DFT results

Calculations on ordered Cs0.25K0.75Cl0.5I0.5 (space group I4/mmm, no. 139) with PET-OMAD-S (machine-learned potential) (remark: doubtful: the cell and its end members may not have kept one structure) yield an energy of mixing from K2ClI and Cs2ClI in the P4/mmm structure of 3.197 meV/atom.